Computed values

When the gas-phase reaction PMe2(SMe) → PMe2 + SMe is calculated with a collision-limit estimate on r2SCAN-D4//PBE0-D3(BJ) (remark: not checked against measurements), the log10 of an upper bound on the high-pressure rate constant in s⁻¹ (200 °C) is -10.7, the log10 of an upper bound on the high-pressure rate constant in s⁻¹ (300 °C) is -5.6 and the log10 of an upper bound on the high-pressure rate constant in s⁻¹ (400 °C) is -2.0. We ran a collision-limit estimate on CCSD(T)//PBE0-D3(BJ) on the gas-phase reaction WCl4(OiPr)2 → WCl4(OiPr) + OiPr (remark: not checked against measurements) and found that its log10 of an upper bound on the high-pressure rate constant in s⁻¹ (200 °C) is -12.4, its log10 of an upper bound on the high-pressure rate constant in s⁻¹ (300 °C) is -6.5 and its log10 of an upper bound on the high-pressure rate constant in s⁻¹ (400 °C) is -2.4. We ran a collision-limit estimate on ωB97M(2)//PBE0-D3(BJ) on the gas-phase reaction Sr(NEtMe)2 → Sr(NEtMe) + NEtMe (remark: not checked against measurements) and found that its log10 of an upper bound on the high-pressure rate constant in s⁻¹ (200 °C) is -7.8, its log10 of an upper bound on the high-pressure rate constant in s⁻¹ (300 °C) is -3.0 and its log10 of an upper bound on the high-pressure rate constant in s⁻¹ (400 °C) is 0.4. We ran a collision-limit estimate on ωB97M-V//PBE0-D3(BJ) on the gas-phase reaction AlMe3(SMe2) → AlMe3 + Me2S (remark: not checked against measurements) and found that its log10 of an upper bound on the high-pressure rate constant in s⁻¹ (200 °C) is 10.1, its log10 of an upper bound on the high-pressure rate constant in s⁻¹ (300 °C) is 11.4 and its log10 of an upper bound on the high-pressure rate constant in s⁻¹ (400 °C) is 12.3. When the gas-phase reaction [InFCl2]2 → 2 InFCl2 is calculated with a collision-limit estimate on ωB97M-V//PBE0-D3(BJ) (remark: not checked against measurements), the log10 of an upper bound on the high-pressure rate constant in s⁻¹ (200 °C) is -2.1, the log10 of an upper bound on the high-pressure rate constant in s⁻¹ (300 °C) is 1.7 and the log10 of an upper bound on the high-pressure rate constant in s⁻¹ (400 °C) is 4.4. When the gas-phase reaction BMe2(OMe) → BMe(OMe) + Me is calculated with a collision-limit estimate on PBE0-D3(BJ) (remark: not checked against measurements), the log10 of an upper bound on the high-pressure rate constant in s⁻¹ (200 °C) is -27.4, the log10 of an upper bound on the high-pressure rate constant in s⁻¹ (300 °C) is -19.4 and the log10 of an upper bound on the high-pressure rate constant in s⁻¹ (400 °C) is -13.7. When the gas-phase reaction InCl3(OH2) → InCl3 + H2O is calculated with a collision-limit estimate on CCSD(T)//PBE0-D3(BJ) (remark: not checked against measurements), the log10 of an upper bound on the high-pressure rate constant in s⁻¹ (200 °C) is 8.0, the log10 of an upper bound on the high-pressure rate constant in s⁻¹ (300 °C) is 9.4 and the log10 of an upper bound on the high-pressure rate constant in s⁻¹ (400 °C) is 10.4. We ran a collision-limit estimate on r2SCAN-D4//PBE0-D3(BJ) on the gas-phase reaction ReBr → Re + Br (remark: not checked against measurements; a ground state's spin is unsure; the program warned about an electronic state) and found that its log10 of an upper bound on the high-pressure rate constant in s⁻¹ (200 °C) is -15.2, its log10 of an upper bound on the high-pressure rate constant in s⁻¹ (300 °C) is -10.1 and its log10 of an upper bound on the high-pressure rate constant in s⁻¹ (400 °C) is -6.5. When the gas-phase reaction WF4(OH)2 → WF4(OH) + OH is calculated with a collision-limit estimate on ωB97M-V//PBE0-D3(BJ) (remark: not checked against measurements), the log10 of an upper bound on the high-pressure rate constant in s⁻¹ (200 °C) is -21.5, the log10 of an upper bound on the high-pressure rate constant in s⁻¹ (300 °C) is -14.6 and the log10 of an upper bound on the high-pressure rate constant in s⁻¹ (400 °C) is -9.8. When the gas-phase reaction Ga(dmamp) → Ga + dmamp (dmamp: 1-dimethylamino-2-methyl-2-propoxo) is calculated with a collision-limit estimate on r2SCAN-D4//PBE0-D3(BJ) (remark: not checked against measurements), the log10 of an upper bound on the high-pressure rate constant in s⁻¹ (200 °C) is -26.7, the log10 of an upper bound on the high-pressure rate constant in s⁻¹ (300 °C) is -19.0 and the log10 of an upper bound on the high-pressure rate constant in s⁻¹ (400 °C) is -13.6. We ran a collision-limit estimate on ωB97M(2)//PBE0-D3(BJ) on the gas-phase reaction [TaH5]2 → 2 TaH5 (remark: not checked against measurements) and found that its log10 of an upper bound on the high-pressure rate constant in s⁻¹ (200 °C) is -16.5, its log10 of an upper bound on the high-pressure rate constant in s⁻¹ (300 °C) is -10.4 and its log10 of an upper bound on the high-pressure rate constant in s⁻¹ (400 °C) is -6.1. When the gas-phase reaction SiMe3(NH2) → SiMe2(NH2) + Me is calculated with a collision-limit estimate on r2SCAN-D4//PBE0-D3(BJ) (remark: not checked against measurements), the log10 of an upper bound on the high-pressure rate constant in s⁻¹ (200 °C) is -20.2, the log10 of an upper bound on the high-pressure rate constant in s⁻¹ (300 °C) is -13.5 and the log10 of an upper bound on the high-pressure rate constant in s⁻¹ (400 °C) is -8.8. We ran a collision-limit estimate on CCSD(T)//PBE0-D3(BJ) on the gas-phase reaction Sc(SH)3 → Sc(SH)2 + SH (remark: not checked against measurements) and found that its log10 of an upper bound on the high-pressure rate constant in s⁻¹ (200 °C) is -24.6, its log10 of an upper bound on the high-pressure rate constant in s⁻¹ (300 °C) is -17.2 and its log10 of an upper bound on the high-pressure rate constant in s⁻¹ (400 °C) is -12.0. We ran a collision-limit estimate on CCSD(T)//PBE0-D3(BJ) on the gas-phase reaction SnH2(NHMe2) → SnH2 + HNMe2 (remark: not checked against measurements) and found that its log10 of an upper bound on the high-pressure rate constant in s⁻¹ (200 °C) is 6.1, its log10 of an upper bound on the high-pressure rate constant in s⁻¹ (300 °C) is 8.0 and its log10 of an upper bound on the high-pressure rate constant in s⁻¹ (400 °C) is 9.4. When the gas-phase reaction GeI3 → GeI2 + I is calculated with a collision-limit estimate on ωB97M-V//PBE0-D3(BJ) (remark: not checked against measurements), the log10 of an upper bound on the high-pressure rate constant in s⁻¹ (200 °C) is 6.4, the log10 of an upper bound on the high-pressure rate constant in s⁻¹ (300 °C) is 8.1 and the log10 of an upper bound on the high-pressure rate constant in s⁻¹ (400 °C) is 9.3. When the gas-phase reaction Pd(PMe3)2 → Pd(PMe3) + PMe3 is calculated with a collision-limit estimate on PBE0-D3(BJ) (remark: not checked against measurements), the log10 of an upper bound on the high-pressure rate constant in s⁻¹ (200 °C) is 0.2, the log10 of an upper bound on the high-pressure rate constant in s⁻¹ (300 °C) is 3.3 and the log10 of an upper bound on the high-pressure rate constant in s⁻¹ (400 °C) is 5.5. When the gas-phase reaction HfCl3(NEtMe) → HfCl2(NEtMe) + Cl is calculated with a collision-limit estimate on CCSD(T)//PBE0-D3(BJ) (remark: not checked against measurements), the log10 of an upper bound on the high-pressure rate constant in s⁻¹ (200 °C) is -39.7, the log10 of an upper bound on the high-pressure rate constant in s⁻¹ (300 °C) is -29.8 and the log10 of an upper bound on the high-pressure rate constant in s⁻¹ (400 °C) is -22.9. When the gas-phase reaction GaH3(thf) → GaH3 + THF (thf: tetrahydrofuran) is calculated with a collision-limit estimate on r2SCAN-D4//PBE0-D3(BJ) (remark: not checked against measurements), the log10 of an upper bound on the high-pressure rate constant in s⁻¹ (200 °C) is 8.7, the log10 of an upper bound on the high-pressure rate constant in s⁻¹ (300 °C) is 10.1 and the log10 of an upper bound on the high-pressure rate constant in s⁻¹ (400 °C) is 11.0. When the gas-phase reaction SiCl3I → SiCl3 + I is calculated with a collision-limit estimate on CCSD(T)//PBE0-D3(BJ) (remark: not checked against measurements), the log10 of an upper bound on the high-pressure rate constant in s⁻¹ (200 °C) is -16.2, the log10 of an upper bound on the high-pressure rate constant in s⁻¹ (300 °C) is -10.4 and the log10 of an upper bound on the high-pressure rate constant in s⁻¹ (400 °C) is -6.4. We ran a collision-limit estimate on r2SCAN-D4//PBE0-D3(BJ) on the gas-phase reaction BiBr3 → BiBr2 + Br (remark: not checked against measurements) and found that its log10 of an upper bound on the high-pressure rate constant in s⁻¹ (200 °C) is -10.7, its log10 of an upper bound on the high-pressure rate constant in s⁻¹ (300 °C) is -5.9 and its log10 of an upper bound on the high-pressure rate constant in s⁻¹ (400 °C) is -2.5. When the gas-phase reaction ZnMe(SiH3) → Zn(SiH3) + Me is calculated with a collision-limit estimate on r2SCAN-D4//PBE0-D3(BJ) (remark: not checked against measurements), the log10 of an upper bound on the high-pressure rate constant in s⁻¹ (200 °C) is -12.9, the log10 of an upper bound on the high-pressure rate constant in s⁻¹ (300 °C) is -7.5 and the log10 of an upper bound on the high-pressure rate constant in s⁻¹ (400 °C) is -3.8. We ran a collision-limit estimate on ωB97M-V//PBE0-D3(BJ) on the gas-phase reaction SbMe2(OMe) → SbMe2 + OMe (remark: not checked against measurements) and found that its log10 of an upper bound on the high-pressure rate constant in s⁻¹ (200 °C) is -13.2, its log10 of an upper bound on the high-pressure rate constant in s⁻¹ (300 °C) is -7.7 and its log10 of an upper bound on the high-pressure rate constant in s⁻¹ (400 °C) is -3.9. We ran a collision-limit estimate on PBE0-D3(BJ) on the gas-phase reaction GaMe2(OiPr) → GaMe(OiPr) + Me (remark: not checked against measurements) and found that its log10 of an upper bound on the high-pressure rate constant in s⁻¹ (200 °C) is -15.3, its log10 of an upper bound on the high-pressure rate constant in s⁻¹ (300 °C) is -9.5 and its log10 of an upper bound on the high-pressure rate constant in s⁻¹ (400 °C) is -5.4. When the gas-phase reaction TiCl3(NSi2H6) → TiCl3 + NSi2H6 (NSi2H6: disilylamido) is calculated with a collision-limit estimate on PBE0-D3(BJ) (remark: not checked against measurements), the log10 of an upper bound on the high-pressure rate constant in s⁻¹ (200 °C) is -19.3, the log10 of an upper bound on the high-pressure rate constant in s⁻¹ (300 °C) is -12.5 and the log10 of an upper bound on the high-pressure rate constant in s⁻¹ (400 °C) is -7.8. We ran a collision-limit estimate on ωB97M-V//PBE0-D3(BJ) on the gas-phase reaction VF4 → VF3 + F (remark: not checked against measurements; unsure, as CCSD(T) disagrees) and found that its log10 of an upper bound on the high-pressure rate constant in s⁻¹ (200 °C) is -31.1, its log10 of an upper bound on the high-pressure rate constant in s⁻¹ (300 °C) is -22.7 and its log10 of an upper bound on the high-pressure rate constant in s⁻¹ (400 °C) is -16.7. When the gas-phase reaction GaMe2(O2CH) → GaMe2 + O2CH is calculated with a collision-limit estimate on r2SCAN-D4//PBE0-D3(BJ) (remark: not checked against measurements), the log10 of an upper bound on the high-pressure rate constant in s⁻¹ (200 °C) is -30.4, the log10 of an upper bound on the high-pressure rate constant in s⁻¹ (300 °C) is -21.7 and the log10 of an upper bound on the high-pressure rate constant in s⁻¹ (400 °C) is -15.6. When the gas-phase reaction GaCl(OH)2 → GaCl(OH) + OH is calculated with a collision-limit estimate on CCSD(T)//PBE0-D3(BJ) (remark: not checked against measurements), the log10 of an upper bound on the high-pressure rate constant in s⁻¹ (200 °C) is -28.7, the log10 of an upper bound on the high-pressure rate constant in s⁻¹ (300 °C) is -20.5 and the log10 of an upper bound on the high-pressure rate constant in s⁻¹ (400 °C) is -14.8. When the gas-phase reaction HfCl3(NCO) → HfCl3 + NCO is calculated with a collision-limit estimate on ωB97M-V//PBE0-D3(BJ) (remark: not checked against measurements), the log10 of an upper bound on the high-pressure rate constant in s⁻¹ (200 °C) is -38.3, the log10 of an upper bound on the high-pressure rate constant in s⁻¹ (300 °C) is -28.4 and the log10 of an upper bound on the high-pressure rate constant in s⁻¹ (400 °C) is -21.5. When the gas-phase reaction TeMe(NMe2) → TeMe + NMe2 is calculated with a collision-limit estimate on ωB97M(2)//PBE0-D3(BJ) (remark: not checked against measurements; spin-orbit coupling is treated only roughly), the log10 of an upper bound on the high-pressure rate constant in s⁻¹ (200 °C) is -0.9, the log10 of an upper bound on the high-pressure rate constant in s⁻¹ (300 °C) is 2.5 and the log10 of an upper bound on the high-pressure rate constant in s⁻¹ (400 °C) is 4.9. We ran a collision-limit estimate on ωB97M(2)//PBE0-D3(BJ) on the gas-phase reaction Ti(MeCp)H3 → Ti(MeCp)H2 + H (remark: not checked against measurements) and found that its log10 of an upper bound on the high-pressure rate constant in s⁻¹ (200 °C) is -9.0, its log10 of an upper bound on the high-pressure rate constant in s⁻¹ (300 °C) is -4.4 and its log10 of an upper bound on the high-pressure rate constant in s⁻¹ (400 °C) is -1.1. When the gas-phase reaction W(iBu)F5 → WF5 + iBu is calculated with a collision-limit estimate on r2SCAN-D4//PBE0-D3(BJ) (remark: not checked against measurements), the log10 of an upper bound on the high-pressure rate constant in s⁻¹ (200 °C) is -1.5, the log10 of an upper bound on the high-pressure rate constant in s⁻¹ (300 °C) is 2.4 and the log10 of an upper bound on the high-pressure rate constant in s⁻¹ (400 °C) is 5.1. When the gas-phase reaction WCl5(py) → WCl5 + pyridine (py: pyridine) is calculated with a collision-limit estimate on ωB97M(2)//PBE0-D3(BJ) (remark: not checked against measurements; spin-orbit coupling is treated only roughly), the log10 of an upper bound on the high-pressure rate constant in s⁻¹ (200 °C) is 4.3, the log10 of an upper bound on the high-pressure rate constant in s⁻¹ (300 °C) is 6.7 and the log10 of an upper bound on the high-pressure rate constant in s⁻¹ (400 °C) is 8.5.